{"compound": "RhPSe", "space_group": "Pca21", "method": "r²SCAN", "average Bader charge of Rh [e]": 0.14, "average Bader charge of P [e]": 0.15, "average Bader charge of Se [e]": -0.29}
{"compound": "tantalum tungsten boride Ta2WB2", "space_group": "P4/mbm", "method": "r²SCAN", "average Bader charge of Ta [e]": 1.33, "average Bader charge of W [e]": -0.08, "average Bader charge of B [e]": -1.29}